Q: What does PBE0 give for Pb2CdSnS4 (space group P4mm) (+1.5% biaxial strain in the (001) plane)?
A: The calculated E<sub>g</sub> (direct) is 1.102 eV.

Q: What does LAK give for Cs<sub>4</sub>KCuO<sub>2</sub>Te (space group P4/mmm, tetragonal)?
A: The average volume per atom is 37.2 Å3/atom.

Q: What does r2SCAN meta-GGA give for Y2CoNi4Si3 (space group P-4m2) (on the lattice of Y2CoNi4Ge3) (remark: doubtful)?
A: The net magnetic moment μ is 0.24 μB/atom.

Task: estimate the r2SCAN+D4 result for C<sub>5</sub>H<sub>10</sub>N<sub>2</sub>O<sub>7</sub>P<sub>2</sub> (space group P-1, triclinic) (remark: doubtful).
Answer: electron effective mass m* 7.98 m_e

Task: estimate the optB88-vdW result for Ti2CoCu (space group P4/mmm) (on the lattice of Ti2CoAu).
Answer: net magnetic moment μ 0.27 μB/atom

Q: What does WC give for NiAuAgIn<sub>2</sub> (space group P3m1, trigonal) (remark: doubtful: it includes the strain energy of another functional's geometry)?
A: The enthalpy of formation is -0.07 eV/atom.

Task: estimate the BEEF-vdW result for Ir4AuSn5 (space group P4/mmm) (on the lattice of Co4AuSn5) (remark: doubtful).
Answer: electronic DOS in a window of about ±0.2 eV centered on the Fermi energy 0.639 states/eV per atom

Q: What does mBEEF give for TiSn2Pt2Te10 (space group P3m1) (remark: doubtful: it includes the strain energy of another functional's geometry)?
A: The enthalpy of formation is -0.37 eV/atom.

Task: estimate the HSE06+D3(BJ) result for Cu3Nb2S8 (space group P-3m1) (on the lattice of Pd3Nb2S8).
Answer: largest single-site spin moment (m<sub>max</sub>) 0.385 Bohr magnetons

Task: estimate the PET-MAD-S 1.6 (machine-learned potential) result for Y<sub>3</sub>Sc<sub>3</sub>AsSe<sub>5</sub> (space group Cm, monoclinic).
Answer: enthalpy of formation -1.90 eV/atom

Task: estimate the HSE03 result for C<sub>10</sub>F<sub>4</sub>N<sub>4</sub>S<sub>4</sub> (space group P2<sub>1</sub>/c, monoclinic).
Answer: calculated E<sub>g</sub> (direct) 1.952 eV

Task: estimate the AM05 result for AgAu<sub>3</sub>Al<sub>4</sub>O<sub>8</sub> (space group R-3m, rhombohedral).
Answer: electron effective mass m* 0.64 m_e